DFT results

compound; space group; system; functional; remark; result
SnGe4Se2Te3; Cm; (010) face, 6.2 Å thick; DFT-PBEsol; doubtful; calculated min. direct gap 0.482 eV
PtNiTe2; P-3m1; -; optB88-vdW; -; DOS within ~0.2 eV of EF 0.660 states/eV per atom
NiPdGe2; Pmn2_1; (100) face, 5.3 Å thick; DFT-PBEsol; -; vacuum work function 4.48 eV
Hf3ZrO8; Amm2; -; r2SCANh; -; "calculated largest eigenvalue gap in the neighborhood of the Fermi level 5.872 eV; calculated occupied-unoccupied gap 5.872 eV"
VNbTa4C4; C2/m; substitutional zirconium impurity at the tantalum site (site 1 of 2), Zr doping level: 25%; DFT (LDA); -; DOS within ~0.4 eV of EF 0.318 states/eV per atom
In4Al2P2As3Sb; P1; -; r2SCAN+D4; -; calculated band gap 0.81 eV
Sn2S3Se; Ima2; neutral selenium self-interstitial, 24-atom supercell; HSE06@PBE; -; "calculated largest eigenvalue gap in the neighborhood of the Fermi level 0.785 eV; calculated occupied-unoccupied gap 0.785 eV"
GaAl2PAs2; P3m1; (11-20) surface, 4.0 Å film; HSE06@PBE; -; electron affinity (EA) 3.42 eV
SnS; Pnma; (010) surface, 4.0 Å film; DFT-r2SCAN; doubtful: it includes the strain energy of another functional's geometry; surface energy per unit area 0.27 J m-2
GaInSb2; C2; -; DFT-PBEsol; -; "lattice parameter along the a axis 14.10 Å; b-axis length 6.295 Å; cell parameter along the c axis 8.963 Å; interaxial angle β in the conventional cell 108.3 °"
α-tin(II) oxide; P4/nmm; neutral missing tin atom, biaxially strained by +0.5% in the (001) plane, supercell of 32 atoms, oxygen-rich; SevenNet-l3i5 (machine-learned potential); doubtful: it includes the strain energy of another functional's geometry; ΔEf -1.17 eV
Bi2Hg3S2Cl8; C2/m; -; rVV10; -; conduction-band effective mass 1.50 m₀